Simulation summary

crystal	space group	case	theory	remark	E_form [eV]
TiMoSi₂	Pmn2₁, No. 31	point defect Si_Ti⁰, 32-atom simulation cell, with respect to the elemental phases	DFT-PBEsol	doubtful: it includes the strain energy of another functional's geometry	3.6
zinc-blende ZnS	F-43m, No. 216	point defect Hᵢ⁰, 32-site supercell, μ_Zn at the Zn-rich limit	SevenNet-l3i5 (machine-learned potential)	-	1.1